r2SCAN meta-GGA gives NbTa2MoB4 (space group #38) a formation energy of -0.79 eV atom⁻¹. When MgMoO4 (C2/m) is measured, the formation enthalpy is -1400.1 kJ/mol, or -2.4185 eV/atom (298 K). r2SCAN meta-GGA predicts that wolframite-type MgMoO4 (space group #13) (remark: doubtful: it includes the strain energy of another functional's geometry) has a formation energy of -2.54 eV atom⁻¹. DFT (PBEsol) predicts that ZrTi3Si4 (space group #8) (remark: doubtful: it relaxed to a cell whose proportions differ from the given one's by over 8%) has a formation energy of -0.86 eV atom⁻¹. r2SCAN meta-GGA gives K4Au4SeS3 (space group Pm) a formation energy of -0.87 eV atom⁻¹. r2SCAN+D3(BJ)-ATM predicts that CuBO2 (space group I-42d) has a formation energy of -1.61 eV atom⁻¹. TPSS predicts that LaYAgAl (space group #99) (remark: doubtful: it includes the strain energy of another functional's geometry) has a formation energy of -0.34 eV atom⁻¹. r2SCAN+D4 gives InGaSe2 (space group #9) (remark: doubtful: it includes the strain energy of another functional's geometry) a formation energy of -0.55 eV atom⁻¹. r2SCAN+SOC gives AgTlGeH6 (space group #149) a formation energy of 0.44 eV atom⁻¹. SCAN+rVV10 gives ScAl4P3Se3 (space group Pmm2) a formation energy of -0.88 eV atom⁻¹. N12 predicts that ZrScPd4Zn6 (space group #107) has a formation energy of -0.45 eV atom⁻¹. HSE06 hybrid DFT predicts that HfZrSi4C6 (space group #8) has a formation energy of -0.11 eV atom⁻¹. HSE06 hybrid DFT gives AlGa3SnSb2Te (space group Cm) a formation energy of -0.23 eV atom⁻¹.